Relaxed structures from a DFT study of C on N's site next to C on N's site in AlN (P63mc)

They can include metastable forms, forms that only their symmetry keeps from distorting, and reference structures, such as a clean host or a free molecule. Many lattices were held, and may come from another functional. Learned potentials proposed many of the starting structures, and made any amorphous part.

A supercell with the defect (80 Al, 2 C and 78 N atoms, charge -1, net moment 1 μB), relaxed in HSE06:
160
Lattice="-12.4285 0 0 6.2142 -5.3817 9.9579 -1.5536 13.4542 0" pbc="T T T"
Al -12.428 1.805 0.015
Al -9.323 1.805 0.017
Al -6.215 1.795 0.004
Al -3.106 1.796 0.002
Al -10.875 4.522 0.018
Al -7.774 4.482 0.019
Al -4.66 4.481 0.007
Al -1.548 4.482 0.017
Al -6.216 7.173 0.002
Al -3.105 7.173 0.002
Al -12.429 12.565 0.007
Al -9.321 12.562 0.002
N -10.876 -0.892 1.906
N -7.762 -0.903 1.902
N -4.656 -0.895 1.892
N -1.563 -0.902 1.891
N -9.302 1.771 1.911
N -6.209 1.789 1.906
N -3.111 1.792 1.903
N -0.018 1.771 1.91
N -7.737 4.479 1.913
N -4.66 4.482 1.905
N -1.584 4.48 1.911
N -9.285 7.232 1.864
N -6.211 7.176 1.898
N -3.11 7.177 1.899
N -0.035 7.233 1.864
N -10.875 9.877 1.9
N -7.756 9.881 1.894
N -4.662 9.866 1.888
N -1.564 9.885 1.896
C -10.875 4.491 1.981
Al -10.875 6.376 2.436
Al -10.875 0.909 2.498
Al -7.76 0.886 2.496
Al -4.658 0.894 2.489
Al -1.562 0.886 2.491
Al -9.291 3.574 2.537
Al -6.205 3.586 2.499
Al -3.116 3.587 2.498
Al -0.03 3.574 2.536
Al -7.775 6.278 2.486
Al -4.66 6.279 2.488
Al -1.547 6.279 2.485
Al -9.309 8.992 2.489
Al -6.213 8.968 2.481
Al -3.109 8.971 2.481
Al -0.012 8.993 2.49
Al -10.875 11.666 2.493
Al -7.759 11.664 2.486
Al -4.662 11.655 2.482
Al -1.56 11.67 2.487
N -9.32 -1.801 4.393
N -6.204 -1.792 4.387
N -3.111 -1.799 4.385
N -0.008 -1.79 4.389
N -7.756 0.874 4.396
N -4.659 0.894 4.391
N -1.567 0.876 4.392
N 1.554 0.883 4.402
N -9.278 3.528 4.44
N -0.044 3.529 4.439
N -6.206 3.581 4.398
N -3.115 3.583 4.398
N -7.726 6.274 4.385
N -4.661 6.278 4.389
N -1.595 6.275 4.385
C 1.554 6.254 4.398
N -9.299 8.991 4.388
N -6.208 8.971 4.385
N -3.113 8.973 4.386
N -0.021 8.991 4.389
Al -7.762 -0.913 4.981
Al -4.658 -0.896 4.979
Al -1.562 -0.906 4.981
Al 1.553 -0.908 4.981
Al -9.309 1.761 4.998
Al -6.215 1.79 4.979
Al -3.106 1.792 4.979
Al -0.013 1.761 4.997
Al 1.554 4.425 4.964
Al -7.766 4.482 4.987
Al -4.661 4.486 4.979
Al -1.556 4.483 4.986
Al -9.28 7.173 4.959
Al -6.203 7.177 4.978
Al -3.119 7.178 4.977
Al -0.04 7.173 4.959
Al 1.554 9.85 4.975
Al -7.757 9.872 4.98
Al -4.663 9.866 4.978
Al -1.563 9.873 4.98
N -6.207 -3.585 6.88
N -3.109 -3.587 6.879
N -0.005 -3.586 6.882
N 3.108 -3.592 6.878
N -7.764 -0.907 6.88
N -4.659 -0.894 6.876
N -1.557 -0.904 6.88
N 1.553 -0.909 6.884
N -6.218 1.794 6.878
N -3.103 1.795 6.877
N -0.003 1.77 6.896
N 3.111 1.77 6.897
N 1.554 4.446 6.898
N -7.764 4.488 6.888
N -4.661 4.49 6.878
N -1.556 4.488 6.887
N -9.305 7.183 6.881
N -6.209 7.18 6.882
N -3.112 7.18 6.881
N -0.015 7.182 6.88
Al 1.554 6.264 7.413
Al -6.209 -1.794 7.475
Al -3.111 -1.794 7.475
Al -0.004 -1.796 7.475
Al 3.11 -1.801 7.471
Al -7.764 0.885 7.474
Al -4.66 0.904 7.46
Al -1.558 0.887 7.475
Al 1.554 0.885 7.479
Al -6.214 3.593 7.464
Al -3.107 3.593 7.463
Al -0.002 3.575 7.463
Al 3.11 3.575 7.464
Al -7.764 6.281 7.47
Al -4.661 6.282 7.472
Al -1.556 6.281 7.468
Al -6.213 8.972 7.476
Al -3.11 8.972 7.473
Al -0.002 8.968 7.465
Al 3.111 8.969 7.467
N -4.66 0.928 9.345
N 1.554 6.278 9.343
N -4.66 -4.477 9.376
N -1.556 -4.479 9.372
N 1.554 -4.48 9.368
N 4.662 -4.478 9.369
N -6.212 -1.788 9.366
N -3.109 -1.789 9.366
N -0.002 -1.794 9.373
N 3.109 -1.794 9.371
N -1.555 0.892 9.37
N 1.554 0.892 9.377
N 4.662 0.892 9.369
N -6.215 3.605 9.357
N -3.107 3.605 9.357
N -0.005 3.583 9.369
N 3.113 3.584 9.369
N -7.765 6.286 9.37
N -4.662 6.287 9.372
N -1.555 6.285 9.368
Al -6.221 1.81 9.943
Al -3.101 1.81 9.943
Al 1.553 4.485 9.938
Al 0.006 7.175 9.943
Al 3.101 7.177 9.944
Al -4.661 4.491 9.957
Al -1.552 4.489 9.953
Al 4.659 4.491 9.954
